DFT results

According to r2SCAN+rVV10, C15H19AgBrN3O (P-1, no. 2) has a mean atoms-in-molecules (AIM) charge on Ag of 0.41 e, a mean atoms-in-molecules (AIM) charge on C of 0.23 e, a mean atoms-in-molecules (AIM) charge on O of -1.22 e, a mean atoms-in-molecules (AIM) charge on N of -1.00 e, a mean atoms-in-molecules (AIM) charge on H of 0.05 e and a mean atoms-in-molecules (AIM) charge on Br of -0.60 e.
At the r2SCAN meta-GGA level, ScCu4ZnAl2 (P4/mmm) (remark: metallic, and in good metals electrons carry most of the heat) shows a Pugh ratio (K/G) of 2.76, a speed of longitudinal sound waves of 5.33 km s⁻¹, a speed of sound (transverse waves) of 2.64 km s⁻¹, an average elastic wave velocity v_m of 2.96 km s⁻¹, a Debye temperature of 367 K and a theoretical minimum κ_L of 1.0 W m-1 K-1.
At the r2SCAN meta-GGA level, LiRh2Be2 (P4/mbm) shows a C_abs/V of a small sphere in water (400–700 nm) of 15 μm²/μm³ and a C_abs/V of a small sphere in water (700–1350 nm) of 7.0 μm²/μm³.
According to r2SCAN meta-GGA, Y3ZrIr8 (R3m, no. 160) has a volume of 18 Å3/atom.
According to r2SCAN meta-GGA, Ti5MoN6 (C2/m) has a compression modulus of 307 GPa.
According to r2SCAN meta-GGA, SrLaIr2Ge4 (Amm2, no. 38) has a C_abs/V of a small sphere in water (400–700 nm) of 21 μm²/μm³ and a C_abs/V of a small sphere in water (700–1350 nm) of 7.4 μm²/μm³.
According to r2SCAN+U, InUBr6 (R-3, no. 148) has a V_zz at the In nucleus of 0.23 ×10²¹ V/m², an In quadrupolar asymmetry parameter η_Q of 0.17, a modulus of the indium nuclear quadrupole coupling e²Qq/h of 4.22 MHz, a highest nuclear quadrupole resonance frequency of indium of 0.701 MHz, a V_zz at the Br nucleus of 14.1 ×10²¹ V/m² and a Br quadrupolar asymmetry parameter η_Q of 0.39.
At the r2SCAN+rVV10 level, ZnNb4Te8 (F-43m, no. 216) shows a CBM effective mass of 1.80 m_0.
According to r2SCAN meta-GGA, Nb4ZnC2Sb (P-6m2) has a volume of 15 Å3/atom.
According to r2SCAN+U, Cu2Fe3P6TeO24 (P1, no. 1) has a Fermi-level density of states g(E_F) in the presence of SOC of 0.30 per eV per atom.
At the r2SCAN meta-GGA level, Hf2Rh6B (Fm-3m) shows a CIELAB lightness L* of 75, a CIELAB red-green coordinate a* of 2, a CIELAB b* of -3 and a chroma (C*_ab) of 4.
At the r2SCAN+rVV10 level, Na3Er2BiTe6 (C2/m) shows a VB1–VB2 splitting of 0.00 eV.